Computed values

* tetragonal Mg1 Te8 Zn7 (I-42m): r2SCAN0 calculated band gap 3.19 eV
* Na2GeMoN4 (I-4): mBJ+SOC electron effective mass 0.76 electron masses
* monoclinic Co1 Rb1 Se2 (C2/c): DFT (PBEsol) mean distance from the Co site to its 4 nearest neighbours 2.265 Å
* monoclinic O2 S2 Sn1 Sr2 (C2/m): PBEsol+D3 formation energy -2.15 eV per atom
* cubic Ge2 Hf1 O6 Sr1 (F-43m), fixed SrHfPb<sub>2</sub>O<sub>6</sub> cell: PBE0 calculated band gap 3.87 eV
* hexagonal Co1 Gd6 Te2 (P-62m): DFT (PBEsol) volume 25.8 Å³ per atom
* cubic La2 Sb1 Se1 (Fd-3m), (001) biaxial strain, ε = -1.2%: OFR2 (remark: doubtful: differences from other cells or methods may come from unequal k-meshes, smearings or other settings) density of states within about 0.4 eV of the Fermi level 0.464 states/eV per atom
* UCoGa5 (P4/mmm): DFT (PBEsol) formation energy -0.33 eV per atom